Nb₃Mo₂ (space group I4/mmm) by r²SCAN -> volume 16.9 Å³ per atom
Ca₃AgBi₂ (space group Pnma) by r²SCAN+rVV10 -> volume 30.0 Å³ per atom
Ti2PtAl (space group Immm) by r²SCAN -> volume 15.7 Å³ per atom
LiCr₂F₆ (space group Pc) by r²SCAN+U -> volume 11.3 Å³ per atom
ScTa₆C₃S₆ (space group C2/m) by r²SCAN -> volume 16.0 Å³ per atom
CeRhSn₂ (space group Cmcm) by r²SCAN -> volume 23.9 Å³ per atom
Ti₄Ge₃Si (space group P2₁/m) by r²SCAN -> volume 15.6 Å³ per atom
FeNiPd6 (space group P4/mmm) by r²SCAN -> volume 14.2 Å³ per atom
YAgPo₂ (space group P4̄2₁m) by r²SCAN+rVV10 -> volume 31.2 Å³ per atom
NaNbOCl₄ (space group C2) by r²SCAN+rVV10 -> volume 22.6 Å³ per atom
Cu₂Ge₂As₃P (space group C2) by r²SCAN -> volume 20.5 Å³ per atom
Ti₄W₂Ge₅ (space group Ibam) by r²SCAN -> volume 15.7 Å³ per atom